Calculated properties

With HSE06, we obtain for K2ZnGeCl6 (space group R3, rhombohedral) (-1.5% biaxial strain in the (10-10) plane) (remark: without LO-TO splitting) a highest-frequency Γ mode without LO–TO splitting of 347 1/cm.
With PBEsol, we obtain for NiRhAl2 (space group I-4m2, tetragonal) (remark: without LO-TO splitting) a highest-frequency Γ mode without LO–TO splitting of 369 1/cm.
With AM05, we obtain for Hf3Pt2 (space group P-3m1, trigonal) (remark: without LO-TO splitting) a highest-frequency Γ mode without LO–TO splitting of 140 1/cm.
With PBEsol, we obtain for LuCoSi (space group P4/nmm, tetragonal) (remark: without LO-TO splitting) a highest-frequency Γ mode without LO–TO splitting of 376 1/cm.
Calculations on Rb2PtS2 (space group Immm) with PBEsol (remark: without LO-TO splitting) yield a highest-frequency Γ mode without LO–TO splitting of 349 1/cm.
Calculations on PdAu3Zn4 (space group P4/mmm, tetragonal) with PBEsol (remark: without LO-TO splitting) yield a highest-frequency Γ mode without LO–TO splitting of 181 1/cm.
Calculations on Ga2AlPSb2 (space group P3m1, trigonal) (-2% biaxial strain in the (10-10) plane) with PET-OMat-S (machine-learned potential) (remark: without LO-TO splitting) yield a highest-frequency Γ mode without LO–TO splitting of 345 1/cm.
With PBEsol, we obtain for Sr4SbTe2Cl (space group I4/mmm) (-1.2% biaxial strain in the (100) plane) (remark: without LO-TO splitting) a highest-frequency Γ mode without LO–TO splitting of 151 1/cm.
With PBEsol, we obtain for MgWRh2 (space group P4/mmm, tetragonal) (remark: without LO-TO splitting) a highest-frequency Γ mode without LO–TO splitting of 292 1/cm.
With r2SCAN, we obtain for HfMo5 (space group P4/mmm) (remark: without LO-TO splitting) a highest-frequency Γ mode without LO–TO splitting of 273 1/cm.
Calculations on TiAu2 (space group I4/mmm, tetragonal) (+2.4% uniaxial strain along [100]) with PBEsol (remark: without LO-TO splitting) yield a highest-frequency Γ mode without LO–TO splitting of 227 1/cm.
With PBEsol, we obtain for VTaNbIr (space group F-43m, cubic) (on the lattice of TiTaNbIr) (remark: without LO-TO splitting) a highest-frequency Γ mode without LO–TO splitting of 220 1/cm.
With r2SCAN, we obtain for Au2As (space group Fm-3m) (remark: without LO-TO splitting) a highest-frequency Γ mode without LO–TO splitting of 94 1/cm.
With LDA, we obtain for β-Cu2HgI4 (space group I-42m) (-3% uniaxial strain along [001]) (remark: without LO-TO splitting) a highest-frequency Γ mode without LO–TO splitting of 159 1/cm.
Calculations on Hf2MoSb (space group P4/mmm, tetragonal) with PBEsol (remark: without LO-TO splitting) yield a highest-frequency Γ mode without LO–TO splitting of 198 1/cm.
With PET-OMAD-S (machine-learned potential), we obtain for C15 TaV2 (space group Fd-3m, cubic) (remark: without LO-TO splitting) a highest-frequency Γ mode without LO–TO splitting of 388 1/cm.